Compound; Symmetry; Case; Functional; Remark; Result; expt.
CoPdAg2In; P3m1; +2.4% biaxial strain in the (0001) plane; HSE06; -; calculated electronic band gap 0.0 eV; -
Ge5Se6; C2/m; -; r2SCAN; -; mean separation ⟨d⟩ between germanium and its 6 closest neighbors 2.753 Å; -
ZrSn2S3Se3; R3; -; HSE06+D3(BJ); -; enthalpy of formation -0.9 eV atom⁻¹; -
trigonal NaCaLaF₆; P3, No. 143; -; AM05; -; calculated minimum direct band gap 6.707 eV; -
cubic HgF₂; -; -; r2SCAN; -; "cell parameter a 5.562 Å; mass per unit volume 9.209 g/cm3; average nearest-neighbor distance 2.409 Å; mean separation ⟨d⟩ between mercury and its 8 closest neighbors 2.409 Å"; a = 5.537 Å
monoclinic Sn₂Pb₂S₂TeSe; Pm, No. 6; -; rVV10; without LO-TO splitting; ω_max(Γ) 241 cm⁻¹; -
tetragonal GdOH; P4/nmm, No. 129; -; LDA+U; -; cell volume per atom 11 A^3/atom; -
tetragonal Mg₂Zn₂SeTe₃; P-4m2, No. 115; applied [100]–[001] shear of +0.75%; r2SCAN+SOC; -; "strain-induced change in total energy 0.116 meV/atom; shear stress 0.168 GPa"; -